Computed values

Formula  Space group  Method  Result
triclinic La2SiO4I2  P-1  r²SCAN+rVV10  mh* (DOS) 3.0 m0; effective density of states in the valence band at 300 K 1.3e+20 cm⁻³; E(VB) − E(VB−1) 0.02 eV
triclinic V4O5F7  P1  r²SCAN+U  elastic modulus c44 52.0 GPa; elastic modulus c55 77.8 GPa; elastic modulus c66 46.4 GPa; elastic modulus c14 31.4 GPa; elastic modulus c15 -1.4 GPa; elastic modulus c16 -2.1 GPa
Sc3Cu3Sb4  I-43d  r2SCAN  average QTAIM atomic volume of Sc 12.2 Å3; average QTAIM atomic volume of Cu 16.1 Å3; average QTAIM atomic volume of Sb 28.8 Å3
rhombohedral AgRb3Se2  R-3c  HSE06  theoretical electronic band gap 2.87 eV
orthorhombic IrRhSr2N2  Pmmm  r2SCAN  formation enthalpy -0.69 eV atom⁻¹
monoclinic C2H6CdCl2N10  P2_1/c  r²SCAN+SOC  valence-band spin splitting Δv 0.00 meV; spin-splitting parameter α of the valence band 0.00 eV Å; energy separation of the spin-split conduction bands 0.00 meV; k-linear conduction-band spin-splitting coefficient 0.00 eV Å
tetragonal TaCs2SBr5  I4mm  r²SCAN+rVV10  effective mass of conduction electrons within the a–b plane 1.1 m0; c-axis electron effective mass 20 m0
cubic InPtRhHf  F-43m  r2SCAN  n(In 5s) per atom summed over filled states 1.1; In 5s-band center vs. EF (occupied states) -7.04 eV; n(In 5p) per atom summed over filled states 2.3; In 5p-band center vs. EF (occupied states) -3.95 eV
WMo3Te6Se2  P3m1  r²SCAN+rVV10 shifted to the HSE06 gap  refractive index in the long-wavelength limit 3.90; optical permittivity ε_opt 15.2; 589 nm refractive index 4.68; birefringence Δn at long wavelengths 0.810; Δn at 589 nm 0.954; photon energy at which the direct absorption coefficient reaches 1 μm⁻¹ 1.31 eV
cubic AlTi7  Fm-3m  r2SCAN  interband ε2 averaged over 800–2500 nm 42
T′-Nd2CuO4  I4/mmm  r²SCAN shifted to the HSE06 gap  RI at 589 nm (polarization ⊥ c) 2.63; refractive index nc at 589 nm 1.99
orthorhombic Zn4Ni3Mn  Immm  r2SCAN  EFG tensor eigenvalue Vzz for Mn -2.00 ×10²¹ V/m²; ηQ(Mn) 0.73; size of the Mn NMR quadrupolar coupling CQ 16.0 MHz; highest Mn NQR frequency 4.42 MHz
monoclinic PmPrTl2S4  P2/m  r²SCAN+rVV10  E(VB) − E(VB−1) 0.61 eV
monoclinic SnY6Te3S2  C2/m  r²SCAN+rVV10  ratio of absorption cross-section to particle volume for a small sphere suspended in water at wavelengths of 400 to 700 nm 19 μm²/μm³; ratio of absorption cross-section to particle volume for a small sphere suspended in water at wavelengths of 700 to 1350 nm 12 μm²/μm³
Gd2SiI2  P-3m1  r²SCAN+rVV10  me* 0.37 m0
CoMn2O4  P1  r²SCAN+U  average QTAIM atomic volume of Co 10.4 Å3; average QTAIM atomic volume of Mn 8.4 Å3; average QTAIM atomic volume of O 12.3 Å3
monoclinic V2Y2Si2C  C2/m  r2SCAN  bulk modulus 121 GPa
monoclinic Y3PO3  C2/m  r2SCAN  elastic modulus c11 183 GPa; elastic modulus c12 74.3 GPa; elastic modulus c13 95.5 GPa; elastic modulus c22 215 GPa; elastic modulus c23 59.5 GPa; elastic modulus c33 148 GPa
Rh2CuGa  P4/mmm  r2SCAN  interband contribution to ε2 at 0.5 eV 68; interband contribution to ε2 at 0.75 eV 44; interband contribution to ε2 at 1 eV 30; interband contribution to ε2 at 1.25 eV 21; interband contribution to ε2 at 1.5 eV 19; interband contribution to ε2 at 2 eV 19
rhombohedral Ga3Ni4Zr  R-3m  r2SCAN  reflection dip wavelength λ_dip 410 nm; reflectivity at the bottom of the spectral dip 38 %
monoclinic MgH4C4O6  C2/c  r2SCAN  electron density-of-states effective mass 8.0 m0; effective density of states for electrons at T = 300 K 5.7e+20 cm⁻³; gap to the next-higher conduction band 0.06 eV; hole effective mass 6.9 m0; mh* (DOS) 11 m0; effective density of states in the valence band at 300 K 8.6e+20 cm⁻³
tetragonal GaNb4Sb2  I4/mcm  r2SCAN  size of the Ga NMR quadrupolar coupling CQ 20.7 MHz; highest Ga NQR frequency 10.3 MHz; EFG tensor eigenvalue Vzz for Sb 5.72 ×10²¹ V/m²; ηQ(Sb) 0.58; size of the Sb NMR quadrupolar coupling CQ 75.1 MHz; highest Sb NQR frequency 21.3 MHz
orthorhombic Cu2IrZr3  Cmmm  r2SCAN  formation enthalpy -0.41 eV atom⁻¹
rhombohedral CsRuN6H18Cl4O8  R-3  r²SCAN+rVV10  EFG tensor eigenvalue Vzz for Cs 2.73 ×10²¹ V/m²; ηQ(Cs) 0.00; size of the Cs NMR quadrupolar coupling CQ 0.227 MHz; highest Cs NQR frequency 0.049 MHz; EFG tensor eigenvalue Vzz for Ru 23.0 ×10²¹ V/m²; ηQ(Ru) 0.00
orthorhombic Nb6Si5  Ibam  r2SCAN  volume per atom 15.7 A^3/atom
Ca2Y3Pt4  P21/c  r2SCAN  electronic density of states at the Fermi level N(EF) 0.53 per eV per atom
hexagonal Sn3PdNi2La3  P-62m  r2SCAN  size of the Ni NMR quadrupolar coupling CQ 30.1 MHz; highest Ni NQR frequency 15.1 MHz; EFG tensor eigenvalue Vzz for Pd 2.07 ×10²¹ V/m²; ηQ(Pd) 0.00; size of the Pd NMR quadrupolar coupling CQ 33.0 MHz; highest Pd NQR frequency 9.89 MHz
tetragonal AlFeSr2O6  P4/mmm  r²SCAN+U  interband contribution to ε2 at 3 eV 6.0; interband contribution to ε2 at 5 eV 0.83
tetragonal TiCoSr2O6  P4/mmm  r²SCAN+U  volume per atom 11.6 A^3/atom
Gd2SnH2  I4/mmm  r2SCAN  solar-weighted absorptance of an optically thick sample 52 %; fraction of daylight transmitted by a 10-nm-thick film 28 %; bandwidth of hyperbolic dispersion 0.00 eV; interband ε2 averaged over 800–2500 nm 22
tetragonal Zn2HfMg  P4/mmm  r2SCAN  bulk modulus 94 GPa
KSrSbS4  P21/m  r²SCAN+rVV10  average net Bader charge per K atom 0.85 e; average net Bader charge per Sr atom 1.57 e; average net Bader charge per Sb atom 1.63 e; average net Bader charge per S atom -1.01 e